Computed values

When a neutral Y vacancy in YRhAu2 [P4/mmm] (32-atom cell) is calculated with r2SCAN+SOC, the density of states within about 0.4 eV of the Fermi level is 0.345 states/eV per atom.
We ran r2SCAN meta-GGA on monoclinic Ca₂Nb₃O₈ [#12] and found that its density of states within about 0.4 eV of the Fermi level is 0.279 states/eV per atom.
We ran r2SCAN meta-GGA on Si replacing Ge in trigonal GeLa₃S₂ [#164] (sublattice concentration 1/4) and found that its density of states within about 0.4 eV of the Fermi level is 0.427 states/eV per atom.
We ran DFT (PBEsol) on orthorhombic Ag₄Ca₃Sr [#25] and found that its density of states within about 0.4 eV of the Fermi level is 0.554 states/eV per atom.
When a neutral Al-on-Rh antisite in rhombohedral Al₄CoRhRu₂ [#166] (simulation box of 32 atoms) is calculated with DFT (PBEsol), the density of states within about 0.4 eV of the Fermi level is 0.345 states/eV per atom.
We ran r2SCAN+rVV10 on W replacing Cr in tetragonal CrHf₂N₄Ti [#119] (sublattice concentration 1/4) and found that its density of states within about 0.4 eV of the Fermi level is 0.381 states/eV per atom, its spin polarisation near the Fermi level is 15.45 % and its largest spin moment on one atom is 2.800 μB.
We ran r2SCAN meta-GGA on trigonal NbPV [#157] and found that its density of states within about 0.4 eV of the Fermi level is 0.607 states/eV per atom.
When Zr replacing Hf in rhombohedral Hf₃N [#167] (sublattice concentration 1/24) is calculated with DFT (PBEsol), the density of states within about 0.4 eV of the Fermi level is 0.657 states/eV per atom.
When a neutral Cu-on-Co antisite in CoNi3Cu4 [Cmm2] (32-atom cell) is calculated with DFT (PBEsol), the density of states within about 0.4 eV of the Fermi level is 1.041 states/eV per atom, the spin polarisation near the Fermi level is -42.69 %, the net spin moment of the cell is 8.152 μB and the largest spin moment on one atom is 1.619 μB.
When a neutral Mg vacancy (6-fold site) in BaMg2 [P63/mmc] (36-atom cell) is calculated with DFT-LDA, the density of states within about 0.4 eV of the Fermi level is 0.887 states/eV per atom.
When Cl replacing S (next to 3 Ti) in trigonal MoS₂Se₂Ti [#156] (sublattice concentration 1/8) is calculated with GFN1-xTB (tight binding) (remark: doubtful: it relaxed to a cell whose proportions differ from the given one's by over 8%), the density of states within about 0.4 eV of the Fermi level is 0.602 states/eV per atom.
When Ni replacing Fe (8-fold site) in monoclinic Al₆Fe₅ [#12] (sublattice concentration 1/15) is calculated with AM05, the density of states within about 0.4 eV of the Fermi level is 0.933 states/eV per atom, the spin polarisation near the Fermi level is -43.13 %, the net spin moment of the cell is 9.572 μB and the largest spin moment on one atom is 1.623 μB.
When Pt replacing Pd (next to 3 Ge and 9 Pd) in trigonal Ge₉Pd₂₅ [#147] (sublattice concentration 1/25) is calculated with r2SCAN+D3(BJ), the density of states within about 0.4 eV of the Fermi level is 0.409 states/eV per atom.
When tetragonal Ag₄Al₃ [#107] is calculated with DFT-LDA, the density of states within about 0.4 eV of the Fermi level is 0.332 states/eV per atom.
When S replacing Se (site 3 of 7) in triclinic Nb₂Se₇TeW₂ [#1] (sublattice concentration 1/14) is calculated with GFN1-xTB (tight binding), the density of states within about 0.4 eV of the Fermi level is 0.633 states/eV per atom.
We ran HSE06 hybrid DFT on IrB [Pnma] and found that its density of states within about 0.4 eV of the Fermi level is 0.076 states/eV per atom.
We ran r2SCAN meta-GGA on orthorhombic Br₃Cl₂Cs₂OW [#42] (remark: doubtful: the average over energy may be far from the value at the Fermi level itself, and can even change the other way) and found that its density of states within about 0.4 eV of the Fermi level is 0.292 states/eV per atom.
When Sc6Al2O [Fm-3m] is calculated with r2SCAN meta-GGA, the density of states within about 0.4 eV of the Fermi level is 0.952 states/eV per atom.
When Pb substituting for Sn (site 2 of 3) in La2Pd3TiSn4 [C222] (1 in 12) is calculated with HSE06 hybrid DFT, the density of states within about 0.4 eV of the Fermi level is 0.384 states/eV per atom.
We ran GAM on tetragonal Ir₄Mg₃Zr [#123] and found that its density of states within about 0.4 eV of the Fermi level is 0.422 states/eV per atom.
We ran optPBE-vdW on a neutral Sn vacancy in Y5SnSi2 [I4/mcm] (32-atom cell) and found that its density of states within about 0.4 eV of the Fermi level is 1.071 states/eV per atom.
When hexagonal Ge₄Rh₆Zr [#187] is calculated with optB88-vdW, the density of states within about 0.4 eV of the Fermi level is 0.478 states/eV per atom.
When monoclinic Ag₄In₁₉Pb [#8] is calculated with HSE06 hybrid DFT, the density of states within about 0.4 eV of the Fermi level is 0.381 states/eV per atom.
We ran r2SCAN meta-GGA on a neutral Sb vacancy in Ga4NP2Sb [Pmm2] (32-atom cell) and found that its density of states within about 0.4 eV of the Fermi level is 0.141 states/eV per atom.